Simulation summary

When a Zn atom (neighbours O at 1.90, 1.92, 1.95 and 2.12 Å; nearest metal Zn at 2.82 Å; 2.53 Å from the defect) at interstitial H (charge +1; as a hydroxyl; nearest metals Zn at 2.4 Å, Zn at 2.5 Å, In at 2.6 Å, Ga at 2.9 Å and In at 3.0 Å) in InGaZnO4 (amorphous, quench rate = 3 K/ps) is calculated with LAK ΔSCF on r2SCAN geometries (remark: not checked against measurements; a learned potential made the glass; includes a lasting rearrangement of the glass; without the cell's charged background, about 0.2 eV higher per unit of positive charge), the Zn 2p chemical shift in binding energy, referenced to the average of all Zn sites in the defect-free film is 0.25 eV.
We ran rev-vdW-DF2//r2SCAN+rVV10 on the reaction O-[C3H9Si]* + RuCpEt(CO)2 → O-Ru(C5H5)(CO)2* + [C3H9Si]Et (RuCpEt(CO)2 = dicarbonyl(cyclopentadienyl)(ethyl)ruthenium) at a full inhibitor layer of (dimethylamino)trimethylsilane (bound by SiMe3(NMe2) + H* → SiC3H9* + C2H7N; 0.7 per nm²) on methylated a-SiO2 (SiOCH model) with 2.8 Si-CH3 and 1.4 OH per nm² (supercell area of 1.45 nm²) (remark: not checked against measurements; a spectator ligand has slipped on or left its metal; one patch of a glass that a learned potential made; the slab may have a lower form) and found that its ΔE, separated reactants → adsorbed products is 1.76 eV and its ΔE, separated reactants → separated products is 2.42 eV.